Q: What does r2SCAN-D4//ωB97X-D3(BJ) give for the gas-phase dissociative ionization e⁻ + Bi(OtBu) → Bi + OtBu⁺ (rearranged) + 2 e⁻ (remark: not checked against measurements)?
A: The thermochemical onset at 0 K is 8.15 eV.

Task: estimate the transition-state theory with Eckart tunneling on PBE0-D3(BJ)//ωB97X-D3(BJ) (ωB97X-V for some structures) result for the gas-phase reaction Ru(cymene) + Si(NH2)4 → RuH(NHSi(NH2)3)(cymene) (second reactant: a molecular model of an amino group; surface modeled: silicon nitride; cymene: p-cymene) (remark: not checked against measurements; another of the model's groups binds in the highest saddle, which may lie too low; needs a change of spin, so may be far slower; overstated, as the saddle lies below the reactants).
Answer: log10 of the high-pressure-limit rate constant (cm³ molecule⁻¹ s⁻¹) for the singlet pathway at 100 °C -9.6, log10 of the high-pressure-limit rate constant (cm³ molecule⁻¹ s⁻¹) for the singlet pathway at 200 °C -9.5, log10 of the high-pressure-limit rate constant (cm³ molecule⁻¹ s⁻¹) for the singlet pathway at 300 °C -9.5 and log10 of the high-pressure-limit rate constant (cm³ molecule⁻¹ s⁻¹) for the singlet pathway at 400 °C -10.0

Q: What does ωB97M-V//ωB97X-D3(BJ) give for the gas-phase ion-pair formation e⁻ + InMe(iPr) → InMe⁻ + iPr⁺ + e⁻ (remark: not checked against measurements)?
A: The thermochemical onset at 0 K is 7.84 eV.

Task: estimate the rev-vdW-DF2 result for the reaction Ni(CH2CHCH2)(Cp)* → Ni(Cp)* + CH2CHCH2* on Ni/Si-terminated NiSi(111) precovered with 2.6 Si per nm² (A = 1.16 nm²).
Answer: dTS(Ni-C), breaking bond 2.57 angstrom, imaginary frequency of the transition state (magnitude, rigid slab) 94 1/cm, net atomic Bader charges summed over the adsorbate in the transition state -0.63 e and ΔE_ZPE‡ for the forward reaction -0.03 eV

Task: estimate the PBEsol + Boltzmann transport with a constant relaxation time result for ThCr2Si2-type SrPd2Sb2 (space group I4/mmm) (r2SCAN structure) (remark: the same calculation in r2SCAN missed its lab check on Hall coefficients for a constant mean free path).
Answer: weak-field ordinary Hall coefficient at 295 K with the magnetic field along the a axis 2.10 ×10⁻¹⁰ m³/C, ordinary Hall coefficient R0 in the low-field limit (T = 295 K, H ∥ c, negative for electrons) -0.799 ×10⁻¹⁰ m³/C and orientationally averaged weak-field ordinary Hall coefficient at 295 K 1.13 ×10⁻¹⁰ m³/C

Q: What does PBEsol on HSE06 geometries give for Al on Si's site next to Al on Si's site in diamond cubic Si (space group Fd-3m) (charge -1, spin 1/2, about D3d symmetry, nucleus: Si with 4 Si at 2.36 Å, 4.37 Å from the atom with the most spin, mean of 6 alike)?
A: The Voronoi spin population of the atom is 0.001 electrons.

Task: estimate the r2SCAN with semicore states result for an In atom (bonded to 5 O at 2.04 to 2.23 Å) in amorphous InGaZnO_x (In/Ga/Zn molar ratio 1/1/2) (melt-quench model no. 2, without defects) (remark: such values missed their lab check, which had only other elements; a learned potential made the glass; the sign means little, as η is near 1).
Answer: ¹¹⁵In nuclear quadrupole coupling constant (C_Q) -337 MHz

Q: What does scalar-relativistic PBE0 give for an isolated Sr⁰–Pt⁰ atom pair (lowest state found, head-on (180° c.m. scattering), c.m. energies) (remark: not checked against measurements; lacks spin-orbit coupling, which matters here)?
A: The r_min(E = 1 eV) is 1.840 angstrom, the r_min(E = 3 eV) is 1.769 angstrom, the r_min(E = 10 eV) is 1.622 angstrom, the r_min(E = 30 eV) is 1.428 angstrom and the r_min(E = 100 eV) is 1.181 angstrom.

Task: estimate the r2SCAN+rVV10 result for one NH3 molecule in organosilicate glass (SiCOH) with two methyl groups to three Si (modelled as Si27C18O45H54) (at one cell's bottleneck, centred 1.74 Å from the nearest atom of the undisturbed glass, closest contact H to H 2.08 Å, at the transition state) (remark: the glass is a bond-switching model; a lower path may be missing; the top is approximate, as no saddle converged).
Answer: sum of the net Bader charges of the molecule's atoms 0.00 e, internuclear distance of the longest bond in the molecule 1.021 angstrom, largest shift in position of a host atom 1.14 angstrom and deformation energy of the glass 0.27 eV

Q: What does rev-vdW-DF2 + harmonic transition-state theory give for outward diffusion of N at the stepped Ir(211) surface (1.4 N atoms/nm², from its most stable site 2.15 to 4.3 Å deep to that up to 2.15 Å deep)?
A: The common logarithm of the first-order rate constant (s⁻¹) at 200 °C is -4.8, the common logarithm of the first-order rate constant (s⁻¹) at 300 °C is -1.6 and the common logarithm of the first-order rate constant (s⁻¹) at 400 °C is 0.6.

Q: What does DD-PBE0 on HSE06 geometries give for a defect pair of hydrogen at an interstitial site and hydrogen at an interstitial site in rutile TiO2 (charge 0, spin 1, about C1 symmetry, nucleus: H with 1 O at 0.98 Å and 1 Ti at 2.38 Å, part of the defect, 4.92 Å from the atom with the most spin)?
A: The ¹H Fermi contact coupling is 0.00 MHz, the T(¹H) (A∥ = A_iso + 2T) is 1.10 MHz and the Voronoi spin population of the atom is 0.001 electrons.

Task: estimate the r2SCAN on r2SCAN+rVV10 geometries result for the N_O defect at the head-to-tail 90° (011) domain wall in Pca21 HfO2 (a twin that exchanges b and c, by the operation (a,c,b), charge -1, defect at (0.25, 0.75, 0.75) of the non-polar parent's cell, 3-fold O site, one defect per 74 Å² of wall, wall moving with oxygen staying in its cation tetrahedron) (remark: not checked against measurements; the periodic cell distorts the wall's potential step; the wall slides freely from some places; uncorrected for its images' field, which can attract the wall).
Answer: largest overall uphill energy for the domain wall to get past the defect, easier of the two directions 0.184 eV and highest overall energy barrier for domain-wall motion past the defect in the harder direction 0.224 eV

Q: What does RPBE//rev-vdW-DF2 give for the reaction TiCpCl3(g) + 2 SiCl4(g) + 8 H2(g) → TiSi2(s) + 5/2 C2H4(g) + 11 HCl(g) (remark: this method missed its lab check, putting depositions too far uphill)?
A: The E_elec(products) − E_elec(reactants) is 7.90 eV, the ΔG at 200 °C with each gas at 1 bar is 5.87 eV, the ΔG at 300 °C with each gas at 1 bar is 5.38 eV and the ΔG at 400 °C with each gas at 1 bar is 4.91 eV.

Task: estimate the RPBE ΔSCF on r2SCAN+rVV10 geometries result for an N atom (bonded to 4 Mo of the surface) of adsorbed atomic N on O-covered Mo(110) (0.50 ML, threefold sites, 2×1) (θ = 0.89 nm⁻²).
Answer: Fermi-referenced N 1s XPS binding energy calibrated to a single measured peak 397.01 eV

Task: estimate the transition-state theory on RPBE//r2SCAN+rVV10 result for the etch step (*N)2(*NH)SiF + H2O(g) → (*N)(*NH)SiF(OH) + *NH (H2O breaking the Si-N back bond (to *N)) on β-Si3N4(0001) with 6.0 NH2 and 6.0 NH per nm² (1.50 nm² cell) (remark: r2SCAN+rVV10 missed its lab check on barriers; a lower path may exist).
Answer: log10 of the rate per vacant site in s⁻¹ for barrier crossing from the gas phase, 1 Torr and 25 °C -46.3, log10 of the rate per vacant site in s⁻¹ for barrier crossing from the gas phase, 1 Torr and 250 °C -25.7 and log10 of the rate per vacant site in s⁻¹ for barrier crossing from the gas phase, 1 Torr and 600 °C -14.7

Q: What does r²SCAN give for an O atom (bonded to 2 In and 1 Ga; 3.52 Å from the defect) at an O vacancy holding one H (charge -1; as H on metal; the missing O was bonded to 3 In; nearest metals In at 2.0 Å, In at 2.6 Å, In at 2.9 Å, Zn at 3.1 Å and In at 3.6 Å) in underdense amorphous InGaZnO4 of density 4.75 g/cm³ (remark: not checked against measurements; a learned potential made the glass; metals trap two of the electrons, and in HSE06 such forms are almost never as stable as charge +1; without the cell's charged background, about 0.2 eV higher per unit of positive charge; with the core hole its sign may differ)?
A: The initial-state ΔBE(O 1s) vs. the O mean in the defect-free film is 0.22 eV and the O 1s binding energy shift in the initial-state approximation, relative to the same atom without the defect is 0.23 eV.

Q: What does r2SCAN+rVV10 give for an unsupported (111) nanosheet comprising 3 cationic layers of orthorhombic Pca21-Hf0.5Zr0.5O2 (polar axis c, Hf and Zr in alternate planes, in-plane lattice relaxed, with areas as cut, bare) (remark: not checked against measurements)?
A: The separation of cation layers 1 and 2 (layer 1 at the face with positive polarization charge) is 3.028 angstrom and the separation of cation layers 2 and 3 (layer 1 at the face with positive polarization charge) is 3.028 angstrom.

Q: What does r²SCAN give for Mo impurity in Ti5Si3 (titanium silicide) (space group P6_3/mcm) (rich conditions defined by equilibrium with the elemental solids or by vacancy formation energies falling to zero, other intermetallic or compound phases disregarded) (remark: this method missed its lab check; this route is in doubt)?
A: The Q (V_Ti mechanism, equilibrium, Ti-rich, from the most stable site) is 6.01 eV and the equilibrium Ea for Ti-vacancy-assisted diffusion from the ground-state site, Si-rich is 4.70 eV.

Task: estimate the harmonic transition-state theory on optB88-vdW//rev-vdW-DF2 result for the reaction Ru(CH3C(CH)C(CH2)CH3)(CO)3* → Ru(CO)3* + CH3C(CH)C(CH2)CH3* on Ru(10-11) (remark: the same calculation in rev-vdW-DF2 missed its lab check on barriers; a ligand is bound by another atom than usual).
Answer: log10 of the site-normalized backward rate constant in s⁻¹ at unit coverages, 300 °C 8.6

Q: What does LAK on r2SCAN geometries give for a Zn atom (neighbours O at 1.94, 2.02, 2.05 and 2.13 Å; nearest metal Ga at 2.95 Å; 1.86 Å from the defect) at an O vacancy (charge +1; the missing O was bonded to 2 Ga and 1 Zn; nearest metals Ga at 1.6 Å, Zn at 1.9 Å, Ga at 2.5 Å, Ga at 3.0 Å and In at 3.5 Å) in amorphous InGaZnO_x (In/Ga/Zn molar ratio 1/3/2) (remark: not checked against measurements; a learned potential made the glass; it may ionize in a larger cell; the isotropic part lacks core polarization; this form is never the stable one in HSE06)?
A: The ⁶⁷Zn Fermi contact coupling constant is 41.6 MHz, the zinc-67 principal hyperfine parameter A of smallest magnitude is 38.5 MHz, the ⁶⁷Zn hyperfine coupling Ayy (intermediate-magnitude principal value) is 39.4 MHz and the principal ⁶⁷Zn hyperfine coupling constant of largest magnitude is 46.8 MHz.

Q: What does transition-state theory on HSE06-D3(BJ)//r2SCAN+rVV10 give for the etch step (*Ge)2(*GeH)Si(OH) + HCl(g) → (*Ge)2(*GeH)SiCl + H2O(g) (HCl replacing OH) on dimerized Si0.5Ge0.5(100) with OH at the Si end and H at the Ge end of each dimer, on alternating sides of the row (Si site, starting coordination 1 O (1.66 Å) + 3 Ge (2.39, 2.39, 2.46 Å), rupture of the 1.66 Å bond, lateral cell area 1.22 nm²) (remark: r2SCAN+rVV10 missed its lab check on barriers; one random arrangement of the alloy)?
A: The base-10 logarithm of the reaction rate in s⁻¹ per unoccupied site, starting from the gaseous reactant at 1 Torr and 25 °C is -5.4, the base-10 logarithm of the reaction rate in s⁻¹ per unoccupied site, starting from the gaseous reactant at 1 Torr and 250 °C is -2.1, the base-10 logarithm of the reaction rate in s⁻¹ per unoccupied site, starting from the gaseous reactant at 1 Torr and 600 °C is -0.2, the log₁₀ of the surface reaction rate constant k (s⁻¹) from the adsorbed state at 25 °C is -2.5, the log₁₀ of the surface reaction rate constant k (s⁻¹) from the adsorbed state at 250 °C is 3.8 and the log₁₀ of the surface reaction rate constant k (s⁻¹) from the adsorbed state at 600 °C is 7.2.

Task: estimate the PBEsol (partly with r2SCAN force constants) + T-matrix and Boltzmann transport result for a nickel substitutional on silicon in zinc-blende SiC (net charge +2 per defect, number density 1 x 10^20/cm^3, scattering by free charge carriers excluded) (remark: the same calculation in r2SCAN missed its lab check on dopants that give free carriers; the defect's scattering is probably a little low; may not be converged in the phonon mesh; from a small supercell, whose images affect the defect strongly).
Answer: lattice thermal conductivity κL at 300 K including only the force-constant perturbation of the defect 293 W/m·K

Task: estimate the PBE0-D3(BJ)//ωB97X-D3(BJ) result for gaseous InH3(C2H4) (name: (ethylene)trihydridoindium) (remark: not checked against measurements).
Answer: vertical IE 9.80 eV, adiabatic ionization energy (rearranged cation) 7.29 eV, adiabatic electron affinity EA_ad 0.60 eV and vertical photodetachment energy of the anion 1.81 eV

Task: estimate the ωB97M-V//ωB97X-D3(BJ) result for gaseous CBr⁻ (triplet, anion of: bromomethylidyne radical) (remark: the singlet is spin-contaminated, so the true gap is probably about twice this).
Answer: electronic energy difference (singlet minus triplet) 0.53 eV